| Compound | Case | Functional | Remark | Solute segregation energy, referenced to a substitutional site in bulk Mo (negative values favour segregation) [eV] |
|---|---|---|---|---|
| Au at the Σ3 (111)[1-10] symmetric tilt grain boundary in bcc Mo | substituting for Mo 2.9 Å from the boundary plane, one solute atom per 0.69 nm² | DFT (r2SCAN) | this method missed its lab check | -0.32 |